{"formula": "Y3Au2Ag", "sg": "P4/mmm", "xc": "MS-PBEl", "density of electronic states g(E) within roughly 0.2 eV on either side of the Fermi level [states/eV per atom]": 0.552}
{"formula": "ScPt", "sg": "Pm-3m", "case": "on the lattice of ScNi", "xc": "PBEsol", "density of electronic states g(E) within roughly 0.2 eV on either side of the Fermi level [states/eV per atom]": 0.605, "mean Fermi speed [10⁵ m/s]": 7.301}
{"formula": "calcium indium oxide (Ca₃InO)", "sg": "Pm3̄m, no. 221", "case": "P = 4 GPa", "xc": "LDA", "density of electronic states g(E) within roughly 0.2 eV on either side of the Fermi level [states/eV per atom]": 0.767}
{"formula": "RbAuS", "sg": "P-6m2", "case": "on the lattice of RbAgS", "xc": "LDA", "density of electronic states g(E) within roughly 0.2 eV on either side of the Fermi level [states/eV per atom]": 0.062}